Calculated properties

Formula & Symmetry & Case & Method & Result \\
\hline
BiKSSe & R3m & neutral interstitial Se (Se$_{i}$), relative to the pure elements, supercell of 28 atoms & r2SCAN+rVV10 & formation energy E$_{f}$ 1.6 eV \\
ordered RhIn$_{0.2}$Al$_{0.8}$ & P4/mmm & (1 1 0) surface plane, d$_{slab}$ = 8.4 Å & r²SCAN & average nearest-neighbor distance ⟨d$_{NN}$⟩ 2.562 Å; slab thickness d between the centres of the outermost atoms 7.021 Å; shortest nearest-neighbor distance 2.504 Å \\